First-principles data

## rock-salt NY, [001] axis strained uniaxially by -1.5%
r2SCAN meta-GGA results
remark: without LO-TO splitting
top optical phonon: 257 cm⁻¹

## InLuYZn (space group I-4m2)
DFT-LDA results
density of states within about 0.4 eV of the Fermi level: 0.667 states/eV per atom

## RbGaGeBr2Cl4 (space group C2)
MACE-MPA-0 (machine-learned potential) results
energy of formation: -1.24 eV per atom

## Co2LaSn2Zr (space group P-3m1)
MACE-MPA-0 (machine-learned potential) results
remark: without LO-TO splitting
top optical phonon: 196 cm⁻¹

## CoGeSn (space group F-43m)
SOGGA results
remark: doubtful
mean Fermi velocity: 5.894 10⁵ m/s

## Cu3V2O8 (space group P-1)
CHGNet 0.3.0 (machine-learned potential) results
lowest optical phonon at the zone centre (negative if imaginary): 70.79 cm⁻¹

## CdMg2S5Zn2 (space group I-4m2), biaxially strained by +3% in the (001) plane
r2SCAN meta-GGA results
lattice constant a: 4.064 Å
lattice constant c: 26.98 Å
density: 3.370 g/cm³
mean distance to the nearest neighbour: 2.424 Å
shortest distance from Cd to its first shell of neighbours: 2.540 Å
longest distance from Cd to its first shell of neighbours: 2.540 Å

## As2Ba3Cd3H3Sb (space group R3)
TM results
theoretical band gap: 1.09 eV

## BiIO2Sn (space group I4mm)
r2SCAN+rVV10 results
energy of formation: -1.31 eV per atom

## AgInSb (space group Fmmm)
HSE06 hybrid DFT results
remark: doubtful: it includes the strain energy of another functional's geometry
energy of formation: 0.08 eV per atom

## GePTa2 (space group Pc)
MACE-MPA-0 (machine-learned potential) results
bulk modulus: 176 GPa

## Al4CuPtRh2 (space group C222)
GGA-PBEsol results
volume: 13.6 Å³ per atom